{"compound": "amorphous In-Ga oxide (In:Ga = 2:1)", "system": "In atom (bonded to 5 O; to 6 O without the defect; 2.60 Å from the defect) at an O vacancy (charge 0; the missing O was bonded to 4 In; nearest metals In at 1.6 Å, In at 2.2 Å, In at 2.2 Å, In at 2.6 Å and In at 3.6 Å)", "method": "LAK on r2SCAN geometries", "remark": "such values missed their lab check, which had only other elements; a learned potential made the glass", "¹¹⁵In quadrupole coupling C_Q (eQV_zz/h) [MHz]": -251}
{"compound": "a-InZnO (In:Zn = 1:5)", "system": "In atom (bonded to 5 O; 3.86 Å from the defect) at an O vacancy with one H 2.7 Å away (charge -1; as H on metal; the missing O was bonded to 4 Zn; the metals nearest to the vacant site are Zn at 1.6 Å, Zn at 1.7 Å, Zn at 1.7 Å, Zn at 2.8 Å and Zn at 3.1 Å)", "method": "HSE06 on r2SCAN geometries", "remark": "such values missed their lab check, which had only other elements; a learned potential made the glass; metals trap two of the electrons, and in HSE06 such forms are almost never as stable as charge +1", "¹¹⁵In quadrupole coupling C_Q (eQV_zz/h) [MHz]": 181}
{"compound": "a-InGaZnO (In:Ga:Zn = 3:1:1)", "system": "In atom (bonded to 6 O; 3.33 Å from the defect) at an O vacancy with one H 2.9 Å away (charge -1; as H on metal; the missing O was bonded to 2 In, 1 Ga and 1 Zn; the metals nearest to the vacant site are Ga at 1.4 Å, In at 2.0 Å, In at 2.2 Å, Zn at 2.4 Å and Ga at 3.2 Å)", "method": "LAK on r2SCAN geometries", "remark": "such values missed their lab check, which had only other elements; a learned potential made the glass; the structure isn't a minimum in HSE06; it may ionize in a larger cell; metals trap two of the electrons, and in HSE06 such forms are almost never as stable as charge +1", "¹¹⁵In quadrupole coupling C_Q (eQV_zz/h) [MHz]": -152}
{"compound": "amorphous In2O3 (a-In2O3)", "system": "In atom (bonded to 6 O; 3.38 Å from the defect) at interstitial H (charge -1; as a hydroxyl; nearest metals In at 2.3 Å, In at 2.6 Å, In at 2.7 Å, In at 2.9 Å and In at 3.0 Å)", "method": "LAK on r2SCAN geometries", "remark": "such values missed their lab check, which had only other elements; a learned potential made the glass; metals trap two of the electrons, and in HSE06 such forms are almost never as stable as charge +1; includes a lasting rearrangement of the glass", "¹¹⁵In quadrupole coupling C_Q (eQV_zz/h) [MHz]": 146}
{"compound": "a-InGaZnO (In:Ga:Zn = 10:1:1)", "system": "In atom (bonded to 6 O; 2.89 Å from the defect) at interstitial H (charge -1; as a hydroxyl; nearest metals In at 2.6 Å, In at 2.6 Å, In at 2.8 Å, In at 2.9 Å and Zn at 2.9 Å)", "method": "LAK on r2SCAN geometries", "remark": "such values missed their lab check, which had only other elements; a learned potential made the glass; metals trap two of the electrons, and in HSE06 such forms are almost never as stable as charge +1; includes a lasting rearrangement of the glass", "¹¹⁵In quadrupole coupling C_Q (eQV_zz/h) [MHz]": 306}
{"compound": "a-InZnO (In:Zn = 5:1)", "system": "In atom (bonded to 5 O; 2.47 Å from the defect) at interstitial H (charge -1; as H on metal; nearest metals In at 1.7 Å, In at 2.5 Å, In at 3.1 Å, In at 3.3 Å and In at 3.4 Å)", "method": "DFT (r2SCAN)", "remark": "such values missed their lab check, which had only other elements; a learned potential made the glass; usually not the lowest form at this charge; includes a lasting rearrangement of the glass", "¹¹⁵In quadrupole coupling C_Q (eQV_zz/h) [MHz]": -198, "ηQ": 0.46}
{"compound": "amorphous In-Ga-Zn oxide (In:Ga:Zn = 2:3:1)", "system": "In atom (bonded to 5 O at 2.09 to 2.21 Å), defect-free, quenched sample 7", "method": "r2SCAN with semicore states", "remark": "such values missed their lab check, which had only other elements; a learned potential made the glass", "¹¹⁵In quadrupole coupling C_Q (eQV_zz/h) [MHz]": 307}
{"compound": "a-InGaZnO (In:Ga:Zn = 2:1:3)", "system": "In atom (bonded to 6 O at 2.15 to 2.37 Å), defect-free, quenched sample 5", "method": "r2SCAN with semicore states", "remark": "such values missed their lab check, which had only other elements; a learned potential made the glass", "¹¹⁵In quadrupole coupling C_Q (eQV_zz/h) [MHz]": 99}
{"compound": "amorphous In-Zn oxide (In:Zn = 1:1)", "system": "In atom (bonded to 5 O at 2.04 to 2.32 Å), defect-free, quenched sample 5", "method": "r2SCAN with semicore states", "remark": "such values missed their lab check, which had only other elements; a learned potential made the glass", "¹¹⁵In quadrupole coupling C_Q (eQV_zz/h) [MHz]": -281}
{"compound": "a-InGaO (In:Ga = 3:1)", "system": "In atom (bonded to 6 O; 3.63 Å from the defect) at an O vacancy (charge 0; the missing O was bonded to 2 In and 2 Ga; nearest metals Ga at 1.5 Å, Ga at 1.7 Å, In at 2.5 Å, In at 2.7 Å and In at 3.6 Å)", "method": "HSE06 on r2SCAN geometries", "remark": "such values missed their lab check, which had only other elements; a learned potential made the glass; the sign means little, as η is near 1", "¹¹⁵In quadrupole coupling C_Q (eQV_zz/h) [MHz]": 130}
{"compound": "amorphous In-Zn oxide (In:Zn = 2:1)", "system": "In atom (neighbours O at 2.12, 2.13, 2.15 and 2.18 Å; H at 1.79 Å; nearest metal Zn at 3.09 Å; 1.79 Å from the defect) at an O vacancy holding one H (charge +1; as H on metal; the missing O was bonded to 2 In and 1 Zn; nearest metals Zn at 1.8 Å, In at 2.1 Å, In at 2.6 Å, In at 3.7 Å and Zn at 3.8 Å)", "method": "LAK on r2SCAN geometries", "remark": "such values missed their lab check, which had only other elements; a learned potential made the glass; includes a lasting rearrangement of the glass", "¹¹⁵In quadrupole coupling C_Q (eQV_zz/h) [MHz]": 214, "ηQ": 0.84}
{"compound": "a-InGaO (In:Ga = 1:1)", "system": "In atom (bonded to 5 O at 2.06 to 2.19 Å), defect-free, quenched sample 5", "method": "LAK on r2SCAN geometries", "remark": "such values missed their lab check, which had only other elements; a learned potential made the glass; the sign means little, as η is near 1", "¹¹⁵In quadrupole coupling C_Q (eQV_zz/h) [MHz]": -90}
{"compound": "amorphous In-Ga-Zn oxide (In:Ga:Zn = 2:1:1)", "system": "In atom (bonded to 7 O; 3.90 Å from the defect) at an O vacancy holding one H (charge -1; as H on metal; the missing O was bonded to 1 In, 2 Ga and 1 Zn; nearest metals Ga at 1.6 Å, Ga at 1.6 Å, Zn at 2.1 Å, In at 2.1 Å and In at 3.7 Å)", "method": "HSE06 on r2SCAN geometries", "remark": "such values missed their lab check, which had only other elements; a learned potential made the glass; it may ionize in a larger cell; metals trap two of the electrons, and in HSE06 such forms are almost never as stable as charge +1", "¹¹⁵In quadrupole coupling C_Q (eQV_zz/h) [MHz]": -352}
{"compound": "a-InGaO (In:Ga = 1:2)", "system": "In atom (bonded to 6 O; to 5 O without the defect; 3.20 Å from the defect) at an O vacancy (charge +2; the missing O was bonded to 2 In and 1 Ga; nearest metals Ga at 2.0 Å, In at 2.1 Å, In at 2.5 Å, In at 3.0 Å and In at 3.2 Å)", "method": "LAK on r2SCAN geometries", "remark": "such values missed their lab check, which had only other elements; a learned potential made the glass", "¹¹⁵In quadrupole coupling C_Q (eQV_zz/h) [MHz]": 176}
{"compound": "amorphous In-Zn oxide (In:Zn = 1:2)", "system": "In atom (bonded to 5 O; to 4 O without the defect; 3.92 Å from the defect) at interstitial H (charge -1; as H on metal; nearest metals Zn at 1.6 Å, In at 2.2 Å, Zn at 2.4 Å, In at 3.1 Å and Zn at 3.1 Å)", "method": "HSE06 on r2SCAN geometries", "remark": "such values missed their lab check, which had only other elements; a learned potential made the glass; usually not the lowest form at this charge", "¹¹⁵In quadrupole coupling C_Q (eQV_zz/h) [MHz]": 158}
{"compound": "a-InGaZnO (In:Ga:Zn = 3:2:1)", "system": "In atom (bonded to 5 O; to 6 O without the defect; 2.50 Å from the defect) at an O vacancy (charge +2; the missing O was bonded to 4 In; nearest metals In at 2.2 Å, In at 2.4 Å, In at 2.5 Å, In at 2.5 Å and In at 3.0 Å)", "method": "HSE06 on r2SCAN geometries", "remark": "such values missed their lab check, which had only other elements; a learned potential made the glass", "¹¹⁵In quadrupole coupling C_Q (eQV_zz/h) [MHz]": -314}